Simulation summary

HfO2 in Pca21, interstitial H next to interstitial O, charge -3, C1 symmetry, local vibrational mode: the highest of 4
functional: PBEsol at r2SCAN's lattice
vibrational wavenumber in the harmonic approximation using a cell with 96 sites and a single k point: 1639 1/cm

zinc-blende gallium(III) phosphide, As substituting for Ga (As_Ga), N↑ − N↓ equivalent to 0 μB at q = 0 and 1 μB at q = -1
functional: HISS
remark: this method missed its lab check
trap level E_t − E_v (0/-1): 2.37 eV
trap depth E_c − E_t (0/-1): 0.17 eV

α-cristobalite SiO2(101) with 4.9 single silanols per nm², Sb atom (in C6H18ClSb2Si2; bonded to Cl and Sb, and to O of the surface) of the adsorbed product of the step O-SbCl2* + Sb(SiMe3)3 → O-SbCl(Sb(SiMe3)2)* + SiMe3Cl (earlier: SbCl3 binds at O-H and loses Cl as HCl), coverage 0.61 per nm²
functional: r2SCAN ΔSCF on r2SCAN+rVV10 geometries
remark: its lab check passed, but had no case like this; its calibration, in a metal, may not carry over; the product may have lower forms; less sure, as electrons probably drifted into a level that the hole pulls down
E_B(Sb 3d5/2) (adsorbate-free surface E_vac = 0, calibrated to one experimental line): 535.46 eV

bixbyite scandium(III) oxide, complex formed by Al substituting for Sc and F substituting for O (Al_Sc–F_O), charge +1, C1 symmetry, atom: the defect's Al, with 5 O and 1 F as neighbours
functional: DFT-r2SCAN
on-site force constant along the stiffest axis (all other atoms fixed): 17.2 eV/Å²
self-force constant along the middle principal axis with the rest of the lattice frozen: 16.1 eV/Å²
smallest eigenvalue of the on-site force-constant matrix with all other atoms held fixed: 12.6 eV/Å²

interstitial sulfur under the surface of ferromagnetic cobalt(0001), S areal density 2.1 nm⁻², energetically preferred site between 2.15 and 4.3 Å deep
functional: r2SCAN+rVV10 on rescaled rev-vdW-DF2 geometries
remark: the same calculation in rev-vdW-DF2 missed its lab check on pure metals; metastable, as a structure with a displaced host atom lies lower
absorption energy E_abs (S from gaseous H2S minus H2, negative values exothermic): 2.68 eV
energy relative to adsorbed S: 4.66 eV

ruthenium monosilicide in No. 221, freestanding NW (wire axis ∥ [111], D = 0.87 nm), Ru12Si12 per period, 24 atoms in total
functional: PBEsol on rescaled r2SCAN geometries
remark: this method missed its lab check on elements' work functions
work function: 4.68 eV

reaction MoCp2Cl2* → Mo(cyclo[CCHCHCHCH])CpCl2* + H* on Mo(110) precovered with 3.4 C2H5 per nm², cell cross-section 1.75 nm^2
functional: r2SCAN+rVV10//rev-vdW-DF2
remark: the same calculation in rev-vdW-DF2 missed its lab check on clean surfaces' barriers; further bonds break past the saddle
ΔE_TS relative to the clean surface (gas-phase reference for both): 0.30 eV

gaseous BF(NH2), name: amidofluoroboron
functional: binary-encounter-Bethe (BEB) theory on Hartree-Fock orbitals with an ωB97M-V threshold
remark: this method missed its lab check
peak electron-impact total ionization cross section (TICS): 5.05 Å²

a parallel bilayer of GaSe-type AlS on HfS2 sliding from AbC AbbA to AbC BccB stacking, sites lettered from the bottom, anions in capitals, strained to a common lattice
functional: r2SCAN+rVV10
remark: not checked against measurements
sliding barrier out of AbC AbbA stacking: 16.98 meV per unit cell
ΔE_slide/A out of AbC AbbA stacking: 1.521 meV/Å^2
sliding barrier out of AbC BccB stacking: 7.67 meV per unit cell
peak interlayer shear stress (out of AbC AbbA stacking): 337 MPa

a Ge dangling bond (backed by three Ge) near the interface of Al2O3 on Ge(001), 0.7 Å into the Ge from interface 1, the upper (001) face of Ge against Al2O3, total charge 0, reaction: Ge-H + H2O → Ge-OH + H2
functional: DFT-r2SCAN
remark: one path at one site in one model; an end point may not be fully relaxed; the path dips below its start; not checked against measurements
IS energy vs. isolated neutral passivated site + H2O(g): 0.25 eV

nitrided SiO2 on the polar faces of 4H-SiC, Si atom (bonded to 2 O at 1.62 to 1.63 Å and 2 N at 1.67 to 1.92 Å; 2.5 Å from the defect's centre; 1.7 Å into the amorphous SiO2 from the interface at the Si face (0001) of 4H-SiC) at an O vacancy (charge +2; 3.9 Å into the amorphous SiO2 from the interface at the Si face (0001) of 4H-SiC) in a stack
functional: r2SCAN ΔSCF on HSE06 geometries
remark: atoms' shifts narrowly missed their lab check; one small model of the interface; the frozen core made Si's shifts 12% too large in test molecules; not converged with the cell's size
XPS binding-energy shift of Si 2p from the same atom's defect-free value: 1.25 eV

gas-phase ion-pair formation e⁻ + SbH2(NHtBu) → SbH(NHtBu)⁺ + H⁻ + e⁻
functional: r2SCAN-D4//ωB97X-D3(BJ)
remark: not checked against measurements
thermochemical threshold E_th(0 K): 8.59 eV